Calculated properties

According to r2SCAN+rVV10//rev-vdW-DF2, SiH$_{3}$-covered Si-terminated CoSi$_{2}$(111) (periodic surface cell of 1.12 square nanometres) (remark: not checked against measurements) has a ΔE$_{f}$ per adsorbate at 0.9 nm^-2 vs. SiH$_{4}$(g) and H$_{2}$(g), mean of -1.02 eV, a ΔE$_{f}$ per adsorbate at 1.8 nm^-2 vs. SiH$_{4}$(g) and H$_{2}$(g), mean of -1.04 eV, a ΔE$_{f}$ per adsorbate at 2.7 nm^-2 vs. SiH$_{4}$(g) and H$_{2}$(g), mean of -1.03 eV, a ΔE$_{f}$ per adsorbate at 3.6 nm^-2 vs. SiH$_{4}$(g) and H$_{2}$(g), mean of -1.01 eV, a ΔE$_{f}$ per adsorbate at 4.5 nm^-2 vs. SiH$_{4}$(g) and H$_{2}$(g), mean of -0.99 eV and a ΔE$_{f}$ per adsorbate at 5.4 nm^-2 vs. SiH$_{4}$(g) and H$_{2}$(g), mean of -0.94 eV. According to rev-vdW-DF2, the reaction Ru(dmbd)(CO)3* → Ru(dmbd)(CO)2* + CO* on Ru(0001) precovered with 1.3 dmbd per nm² (1.59 nm² cell, dmbd: 2,3-dimethylbutadiene) (remark: this method missed its lab check on clean surfaces' barriers) has an E$_{TS}$ − E(gas-phase reactant) of -3.56 eV and a ΔE$_{a}$,app (covered − clean), with gas-phase reference states of 0.00 eV. At the ωB97M-V/SMD//B3LYP-D4 with no outer waters level, aqueous [VO(OH)(H2O)4]⁺ (distorted octahedral, doublet) shows a WBI(V–O$_{oxo}$) of 2.03, a Wiberg bond order of the V–hydroxide bond of 0.71, a smallest Wiberg bond order among the V–OH2 bonds of 0.14 and a WBI_max(V–OH₂) of 0.32. At the HSE06+D3(BJ)//r2SCAN+rVV10 level, the clean m-HfO$_{2}$($\bar{1}$11) surface with an adsorbed Mo_4 cluster (unreacted with the surface) (remark: the same calculation in r2SCAN+rVV10 missed its lab check; the program warned about an electronic state) shows an energy of the heaped or upright form less the flat-lying form of 0.11 eV.